Compound & Case & Theory & Remark & E$_{des}$ [eV] \\
\hline
otherwise clean GaAs(001) with the β2(2×4) reconstruction & reaction CH3* → CH3(g) (desorption of a radical) at a surface As atom, a neighbouring As bears nothing, the dimer is a top one, 2.55 nm² cell & RPBE//r2SCAN+rVV10 & not checked against measurements & 1.13 \\
otherwise clean InP(001)-2×4 with mixed dimers & reaction C2H5* → C2H5(g) (desorption of a radical) at a surface In atom, a neighbouring P bears nothing, 2.77 nm² cell & HSE06-D3(BJ)//r2SCAN+rVV10 & not checked against measurements & 0.96 \\